Calculated properties

compound & system & functional & result \\
\hline
the first transition state in the aqueous cleavage of the Si-C bond of Si(OH)3-CH2CH2SiH3 (a cluster model of SiC or SiCO) by F⁻ & 3 further explicit waters, etchant at 1 mol/L, associative path; at this point: Si-F forms & ωB97M-V/SMD//B3LYP-D4 & Wiberg bond index of the Si–C bond to the leaving group 0.75; IAO partial charge of the central Si 1.82 e; IAO-derived partial atomic charge on the C being displaced -0.73 e; Wiberg bond order of the Si–F bond being formed 0.19 \\
second transition state in the aqueous cleavage of the Si-C bond of SiF-CH2 at a corner of the cage Si4(CH2)6, whose other corners bear H (a cluster model of SiC) by water & 3 further explicit waters, in pure water, associative path; at this point: 2 H transfers & ωB97M-V/SMD//B3LYP-D4 & Wiberg bond index of the Si–C bond to the leaving group 0.66; IAO partial charge of the central Si 1.58 e; IAO-derived partial atomic charge on the C being displaced -1.11 e \\
intermediate in the aqueous oxidation of the Si-C bond of Si(OSiH3)3-CH3 (a cluster model of a low-k organosilicate) by H2SO5 & 3 further explicit waters, etchant at 1 mol/L, its parts already together, multistep oxidation; at this point: adduct & ωB97M-V/SMD//B3LYP-D4 & Wiberg bond index of the Si–C bond to the leaving group 0.80; IAO partial charge of the central Si 1.77 e; IAO-derived partial atomic charge on the C being displaced -0.91 e \\
second transition state in the aqueous oxidation of the Si-C bond of Si(OH)3-CH2SiH3 (a cluster model of SiC or SiCO) by H2O2 & 3 further explicit waters, etchant at 1 mol/L, multistep oxidation; at this point: C-O forms, Si-C breaks, O-O breaks and H transfer & ωB97M-V/SMD//B3LYP-D4 & Wiberg bond index of the Si–C bond to the leaving group 0.52; IAO partial charge of the central Si 1.81 e; IAO-derived partial atomic charge on the C being displaced -1.02 e \\